First-principles data

| compound | space group | system | functional | result |
|---|---|---|---|---|
| Al2GeTe | I-42d | P_Te | the study of a defect (r²SCAN, against HSE06's band edges) | defect's formation energy in mid-gap, under the growth that favours it 0.41 eV |
| InMoO4 | Cmmm | - | r²SCAN | bulk modulus 208 GPa |